1. full-Heusler CrCo2Ge, -4.5% biaxial strain in the (110) plane, other dimensions held: PET-OMat-S (machine-learned potential) elastic strain energy 78.31 meV atom⁻¹, mean in-plane normal stress in the tension-positive convention -26.61 GPa
2. Na2VS2F (space group C2/m): MACE-MPA-0 (machine-learned potential) volume 17 Å³/atom
3. rhombohedral V3W3RhGa (space group R3): PET-OMat-S (machine-learned potential) shear modulus (VRH average) 100.1 GPa, E_Hill 261.7 GPa, second-order elastic constant C11 355.0 GPa, second-order elastic constant C12 155.4 GPa, second-order elastic constant C13 169.8 GPa, second-order elastic constant C33 332.5 GPa
4. cubic In2Ge (space group Fm-3m): DFT (r2SCAN) (remark: doubtful) DOS within ~0.2 eV of EF 0.229 states/eV per atom, mean Fermi velocity ⟨vF⟩ 8.944 10⁵ m/s
5. Lu2Fe17 (space group R-3m): BEEF-vdW computed band gap Eg 0.0 eV
6. hexagonal VAu3 (space group P6_3/mmc): MN15-L maximum local spin moment 2.743 Bohr magnetons
7. tetragonal MnN (space group I4/mmm): TM volume 9 Å³/atom
8. rhombohedral ZnAs2Te (space group R3m): HSE06+D3(BJ) computed band gap Eg 0.9 eV
9. Sr2ErPt4Al3 (space group P-4m2): DFT (PBEsol) volume 21 Å³/atom
10. tetragonal Ti4MnAg3 (space group P4/mmm): DFT (LDA) computed band gap Eg 0.0 eV
11. trigonal Hf2Au4Cd3 (space group P-3m1): WC computed band gap Eg 0.0 eV
12. tetragonal CaIrFeGe2 (space group I-4m2): PET-OMat-S (machine-learned potential) second-order elastic constant C44 52.90 GPa, isotropic Poisson ratio (VRH) 0.293, polycrystalline longitudinal sound velocity 4.592 km s⁻¹, transverse acoustic velocity vT in polycrystalline form 2.484 km s⁻¹, θD^el 317.4 K
13. tetragonal CoNi2Al (space group P4/mmm), on the lattice of CoNi2Ga: r²SCAN+rVV10 DOS within ~0.2 eV of EF 0.556 states/eV per atom, mean Fermi velocity ⟨vF⟩ 3.056 10⁵ m/s, spin polarization P close to the Fermi level -62.37 %, maximum local spin moment 1.759 Bohr magnetons, mL (most magnetic element) 0.067 Bohr magnetons
14. orthorhombic SrPd3B (space group Imma): hybrid DFT (HSE06) B0 87 GPa
15. orthorhombic Si3GeC4 (space group Amm2), at 12 GPa: DFT (PBEsol) volume 11 Å³/atom
16. Al4SnGeTe2 (space group I-4), +2.4% uniaxial strain along [110]: DFT (PBEsol) direction-averaged hole mass mh (harmonic mean) 0.180 m_0, elastic strain energy 3.361 meV atom⁻¹, stress along the uniaxial loading direction (positive for tension) 1.594 GPa